With ωB97M-V//r²SCAN+rVV10 with a CCSD(T) cluster correction, we obtain for the reaction GeH3SiH3(g) + H* → SiH3* + GeH4(g) (exchange with a surface group; the molecule's Si atom gives one of its own H atoms to the leaving group, and takes the surface's) at a surface Ge atom on H-covered Ge(001)-2×1 (A = 2.56 nm² per surface cell) (remark: not checked against measurements) a reactant adsorption energy (negative if bound) of -0.50 eV, a reaction energy from separated reactants to separated products of -0.33 eV, an E_rxn with the gaseous product still adsorbed, relative to the separated reactants of -0.56 eV and an energy needed to release the adsorbed product into the gas phase of 0.24 eV. Calculations on the reaction H2Se(g) → SeH* + H* (dissociative adsorption; SeH goes to the Al atom and H to the As atom) at two bonded surface atoms (bare Al and bare As) on clean AlAs(110) (1.36 nm² cell) with RPBE//r²SCAN+rVV10 (remark: not checked against measurements) yield an E_ads before reaction (negative = bound) of -0.47 eV and a reaction energy relative to the separated reactants of -0.78 eV. Calculations on the etch step (*Ge)(*Si)GeCl2 + Cl(g) → (*Ge)GeCl3 + *Si• (Cl• breaking the Ge-Si back bond, from the Ge side; once the site has reacted with 1 Cl2) on Si0.5Ge0.5(100)-(2×1), with one Cl on each dimer atom (at a site where one Ge atom starts bonded to Cl at 2.18, Cl at 2.27, Si at 2.44, Ge at 2.53 Å, 1.22 nm² cell) with RPBE//r²SCAN+rVV10 (remark: not checked against measurements; includes the strain of a crowded layer; one random arrangement of the alloy; without the halogen atom's spin-orbit coupling) yield a reactant adsorption energy before reaction (negative means binding) of -0.20 eV. With RPBE//r²SCAN+rVV10, we obtain for the ligand transfer F* + Ga(NMe2)3 → NMe2* + GaF(NMe2)2, which hands NMe2 to a top La atom (originally bonded to 9 F) on LaF3 (0001) (surface area of 1.33 nm² per cell) (remark: not checked against measurements) a reactant adsorption energy before reaction (negative means binding) of 0.34 eV, a reaction energy from the separated reactants to the separated products of 1.55 eV, an energy change from the separated reactants to the products as adsorbed, desorption not included of 1.50 eV and an energy of the desorbed gaseous product relative to its adsorbed state of 0.04 eV.